DFT results

At the DFT-r2SCAN level, a (1 1 -1) slab of Pt$_{7}$Rh$_{9}$Ta$_{4}$ (Pm, no. 6) shows a surface energy of 2.3 J/m².
According to DFT-r2SCAN, a (0 1 0) slab of Co$_{2}$NiPt$_{3}$ (P2$_{1}$/m, no. 11) has a surface energy of 2.2 J/m².
According to r²SCAN+rVV10, In$_{2}$K (Imma, no. 74) has a mean surface energy of the equilibrium shape of 0.45 J/m², a share of the equilibrium shape on its main form of face of 59 %, a flatness of the equilibrium shape of 1.06, an elongation of the equilibrium shape of 1.45, a sphericity of the equilibrium shape of 0.88 and a formation energy of a 5 nm particle of -0.143 eV per atom.
According to the study of a defect (r²SCAN+rVV10, against HSE06's band edges, with one trapped carrier's self-interaction removed), Li on Mg's site in Mg6Pd5HfBr36 (P321) has a dopant's formation energy in mid-gap of 0.85 eV.